At the BEEF-vdW level, La4SnPb3O4 [I4mm] shows an energy of mixing from LaSnO and LaPbO in the P4/nmm structure of 1.768 meV/atom.